DFT results

W3NbS6Se2 (No. 187); HSE06; mean density of states in a window of roughly ±0.4 eV centred on E_F: 0.170 states/eV per atom
IrBa2O4 (No. 139); PBEsol; mean density of states in a window of roughly ±0.4 eV centred on E_F: 0.464 states/eV per atom
NiMoB2 (No. 11), neutral vacancy on the Ni sublattice, simulation box of 32 atoms; LDA; mean density of states in a window of roughly ±0.4 eV centred on E_F: 0.319 states/eV per atom
Ge3Sb2Se2Te4 (No. 8); rVV10; mean density of states in a window of roughly ±0.4 eV centred on E_F: 0.284 states/eV per atom
AlRh2W (No. 123); HSE06; mean density of states in a window of roughly ±0.4 eV centred on E_F: 0.210 states/eV per atom; Voigt–Reuss–Hill shear modulus: 161.0 GPa; isotropic Young's modulus in the Voigt–Reuss–Hill (VRH) scheme: 403.9 GPa; C11: 536.0 GPa; C12: 123.8 GPa; C13: 178.9 GPa
BaPtSi3 (I4mm), Au substituting for Pt, 1 in 5; r2SCAN; mean density of states in a window of roughly ±0.4 eV centred on E_F: 0.307 states/eV per atom
ZnNi4U (No. 216); HLE17; mean density of states in a window of roughly ±0.4 eV centred on E_F: 1.881 states/eV per atom
Hf9In2Al (P4/mmm); AM05; mean density of states in a window of roughly ±0.4 eV centred on E_F: 0.844 states/eV per atom
Sn4AuNi2 (No. 166), Ag at the Ni position, 1 in every 8 substituted; BEEF-vdW; mean density of states in a window of roughly ±0.4 eV centred on E_F: 0.427 states/eV per atom
V5B2P (I4/mcm); LDA; mean density of states in a window of roughly ±0.4 eV centred on E_F: 0.382 states/eV per atom
Ti2PdN (P63/mmc), neutral N vacancy, 32-atom cell; r2SCAN; mean density of states in a window of roughly ±0.4 eV centred on E_F: 0.757 states/eV per atom
Cu3Pt5 (No. 166), neutral vacancy on the Cu sublattice, simulation box of 32 atoms; PBEsol; mean density of states in a window of roughly ±0.4 eV centred on E_F: 0.804 states/eV per atom
GaIr3Y2 (No. 166); HSE12s+SOC; mean density of states in a window of roughly ±0.4 eV centred on E_F: 0.501 states/eV per atom
PdZr2Hf (No. 123), neutral Pd antisite on the Zr site, simulation box of 32 atoms; r2SCAN-L; mean density of states in a window of roughly ±0.4 eV centred on E_F: 0.929 states/eV per atom
hcp Ni (P63/mmc), Ir substituting for Ni, 4.17% Ir; r2SCAN; mean density of states in a window of roughly ±0.4 eV centred on E_F: 1.375 states/eV per atom; spin polarization near the Fermi level: -75.35 %; total spin moment per cell: 17.67 Bohr magnetons; largest atomic spin magnetic moment: 0.808 Bohr magnetons
GaMn2W (No. 225), neutral vacancy on the Ga sublattice, simulation box of 32 atoms; rVV10; mean density of states in a window of roughly ±0.4 eV centred on E_F: 0.762 states/eV per atom; spin polarization near the Fermi level: -62.18 %; total spin moment per cell: 10.65 Bohr magnetons; largest atomic spin magnetic moment: 1.305 Bohr magnetons
Nb2Ti3C5 (R-3m); HSE06; mean density of states in a window of roughly ±0.4 eV centred on E_F: 0.235 states/eV per atom
Al2Pd (No. 225); r2SCAN+SOC (remark: doubtful); mean density of states in a window of roughly ±0.4 eV centred on E_F: 0.330 states/eV per atom
TaHfN2 (No. 164), Zr at the Hf position, 1 in every 9 substituted; r2SCAN+SOC; mean density of states in a window of roughly ±0.4 eV centred on E_F: 0.410 states/eV per atom
Ga3RhTi2 (No. 194), Ge at the Ga position (11-fold site), 1 in every 18 substituted; r2SCAN+SOC; mean density of states in a window of roughly ±0.4 eV centred on E_F: 0.527 states/eV per atom
Zn6Au6Ca (No. 191), neutral vacancy on the Zn sublattice, simulation box of 39 atoms; SG4; mean density of states in a window of roughly ±0.4 eV centred on E_F: 0.334 states/eV per atom
Sn6Ti2S2AsSe13 (No. 8); BEEF-vdW; mean density of states in a window of roughly ±0.4 eV centred on E_F: 0.307 states/eV per atom
Nb3Ta3Hf2C8 (No. 12); GAM; mean density of states in a window of roughly ±0.4 eV centred on E_F: 0.327 states/eV per atom
Ag3ScCa2 (No. 123), Pd at the Ag position (13-fold site), 16.7% Pd-doped; HSE06 (remark: doubtful: the k-mesh, or the interpolation on it, may be too coarse); mean density of states in a window of roughly ±0.4 eV centred on E_F: 0.553 states/eV per atom
SnHf2Se4Te2 (No. 156), Ta at the Hf position (next to 6 Se), 1 in every 8 substituted; r2SCAN; mean density of states in a window of roughly ±0.4 eV centred on E_F: 0.257 states/eV per atom
In5GaN4Sb2 (Cm); HSE06; mean density of states in a window of roughly ±0.4 eV centred on E_F: 0.097 states/eV per atom
Zr6PdBi2 (P31m), neutral Zr vacancy (13-fold site), 27-atom cell; PBEsol; mean density of states in a window of roughly ±0.4 eV centred on E_F: 0.919 states/eV per atom
Sn2Ga3Au8 (No. 12); HSE06; mean density of states in a window of roughly ±0.4 eV centred on E_F: 0.261 states/eV per atom
Nb3S4 (P63/m), V substituting for Nb, 1 in 12; PBEsol; mean density of states in a window of roughly ±0.4 eV centred on E_F: 0.418 states/eV per atom
AlZnPdBa (No. 160), neutral Pd antisite on the Zn site, simulation box of 32 atoms; r2SCAN+SOC; mean density of states in a window of roughly ±0.4 eV centred on E_F: 0.610 states/eV per atom
CoGaGe (P4/nmm); PBEsol; mean density of states in a window of roughly ±0.4 eV centred on E_F: 0.473 states/eV per atom; spin polarization near the Fermi level: 9.61 %; largest atomic spin magnetic moment: 0.511 Bohr magnetons
Sn4IrPt3La2 (No. 21), neutral vacancy on the Sn sublattice (site 1 of 3), simulation box of 30 atoms; r2SCAN+SOC; mean density of states in a window of roughly ±0.4 eV centred on E_F: 0.592 states/eV per atom